compound  functional  grain boundary specific resistivity [fΩ m²]
Σ13(134) Ir grain boundary co-doped with H in interstitial positions 2 and 3, S on the open Ir site and Si on the tight Ir site  r2SCAN (our DFT code, on a learned potential's structure)  1.022
Mo Σ3(111) GB with interstitial O at site 1  LDA (SIESTA, on a learned potential's structure, single-ζ)  0.8231
Σ11(113) GB in Cu with interstitial C at site 1 and substitutional C and S at the expanded and compressed sites, respectively (3× supercell)  LDA (SIESTA, on a learned potential's structure, single-ζ)  1.055
Σ3(111) GB in pure Ir  r2SCAN (our DFT code, on a learned potential's structure)  0.09279
(10$\bar{1}$1) Ru GB with C solute in interstitial void 2  LDA (SIESTA, unrelaxed, minimal basis)  0.3538
a (10-13) grain boundary in Ru with S for its tight atom  r2SCAN (our DFT code, on a learned potential's structure)  0.5332
Σ3 (111) twin boundary in iridium with silicon replacing the host atom at one spacious site per 2 boundary unit cells  r2SCAN (our DFT code, on a learned potential's structure, mesh ang: 32, transmission mesh ang: 180)  0.7974
a Σ17(410) grain boundary in Cu with its roomy atom taken out and its tight atom taken out  r2SCAN (CP2K, on a learned potential's structure)  0.271
Cu Σ11(113) grain boundary with C at interstitial site 1, C substituted at the loose site and a vacancy at the tight site in a 3-fold supercell  LDA (SIESTA, on a learned potential's structure, basis: double-ζ polarised)  0.7627
Σ3(111) grain boundary in Mo with O at interstitial site 1 and C at interstitial site 3  LDA (SIESTA, on a learned potential's structure, single-ζ)  1.612
a Σ13(510) grain boundary in W with Si in hole 1 and Si for its tight atom  r2SCAN (our DFT code, on a learned potential's structure)  2.073
a Σ9(221) grain boundary in Cu with S in hole 3  r2SCAN (CP2K, on a learned potential's structure)  0.7686
a Σ3(111) grain boundary in Co with its tight atom taken out, in a 7-fold cell  r2SCAN (our DFT code, on a learned potential's structure)  0.3294
Ir Σ11(113) GB + S_Ir (loose site, 2× cell)  LDA (SIESTA, on a learned potential's structure, single-ζ)  0.634
a Σ3(111) grain boundary in Ir with P in hole 1  LDA (SIESTA, on a learned potential's structure, single-ζ)  1.237
Σ5 (210) symmetric tilt grain boundary in molybdenum  LDA (CP2K, on a learned potential's structure)  0.8617
Σ17(410) copper grain boundary with sulfur in interstice 1 and oxygen replacing the host atom at the compact site  LDA (SIESTA, on a learned potential's structure, single-ζ)  1.499
Mo Σ5(310) grain boundary with S at interstitial site 3  LDA (SIESTA, on a learned potential's structure, single-ζ)  1.191
Mo Σ3(112) grain boundary with S substituted at the loose site and O at the tight site (2× supercell)  LDA (SIESTA, on a learned potential's structure, single-ζ)  1.184
Mo Σ5(310) grain boundary with C at interstitial site 1  LDA (CP2K, unrelaxed, basis: double-ζ polarised, mesh ang: 28, transmission mesh ang: 130)  1.234
Σ11(113) copper grain boundary in a 2-fold cell with the atom at its largest-volume site removed and the atom at its smallest-volume site replaced by silicon  r2SCAN (CP2K, on a learned potential's structure)  0.3944
a (10-14) grain boundary in Ru, second form  LDA (CP2K, on a learned potential's structure)  0.5075
(10-13) grain boundary in Ru, second form, with O for its roomy atom and S for its tight atom  r2SCAN (CP2K, on a learned potential's structure)  0.8225
a Σ13(134) grain boundary in Mo with C in hole 1 and S for its tight atom  LDA (CP2K, unrelaxed, basis: double-ζ polarised)  1.084